Calculated properties

| Crystal | Symmetry | Case | Functional | Remark | Result | experiment |
|---|---|---|---|---|---|---|
| Zr2Se3S3 | Pm | - | r2SCAN+rVV10 | - | shear modulus 21 GPa; Young's modulus 53 GPa | - |
| CuP2 | P21/c | - | r²SCAN | - | bulk modulus 99 GPa | - |
| cubic antiperovskite Sr3BiN | - | - | r2SCAN, under hydrostatic pressure | - | bulk modulus under hydrostatic pressure 48 GPa | - |
| anti-K2NiF4-type Ca4As2O | - | light: lamp, lifetime: 1, gap: HSE06, bands: semilocal, shift: -0.13 | a photovoltaic cell's simulation (drift-diffusion from r2SCAN+rVV10 and HSE06, with an input set by hand) | with an input set by hand | cell efficiency under the lamp 14.88 %; open-circuit voltage under the lamp 0.81 V; short-circuit current per watt under the lamp 236 mA/W; fill factor under the lamp 78 % | - |
| LiH2AsO4 | Pna21 | - | the RPA on the rivals' mixture (on r2SCAN's orbitals) | - | energy above the rivals' mixture by the RPA 22 meV per atom | - |
| karrooite (MgTi2O5) | Cmcm | - | r2SCAN+U | - | shear modulus 79.6 GPa; Young's modulus 208 GPa | Young's modulus = 250 GPa (298 K) |
| BaCoSiO4 | P63 | - | r2SCAN+U+rVV10 | - | energy of formation -2.71 eV/atom | - |
| Ga2GeSe | I-42d | - | r2SCAN+rVV10 | - | bulk modulus 62 GPa | - |
| K2PbIn2O6 | Cmcm | - | r²SCAN | - | bulk modulus 76 GPa | - |
| CaRuO3 | Pnma | - | r2SCAN+DMFT at 600 K | - | magnetic ions' share of the states at the poorer edge of the gap by DMFT, taken as 0 if there is no gap or a wide band sets it 0.00 % | - |
| BaCaNI(0001) surface | R-3m | - | r2SCAN+rVV10 | - | surface energy 0.54 J/m2 | - |
| Mn4N3 | I4/mmm | - | r²SCAN | - | volume 10.1 Å³/atom | - |
| Na2Mn3O7 | P-1 | (1-10) surface | r2SCAN+U | - | ionization energy 3.22 eV | - |
| LiYS2 | R-3m | - | r2SCAN+rVV10, Reuss's bound at 300 K | - | Reuss bulk modulus at 300 K by r2SCAN 47.5 GPa | - |
| Ag3NbS4 | P-43m | - | r2SCAN+rVV10 | - | energy of formation -0.51 eV/atom | - |
| Cd4ZnSe5 | Cmc21 | (510) surface | r2SCAN+rVV10 | - | ionization energy 5.94 eV | - |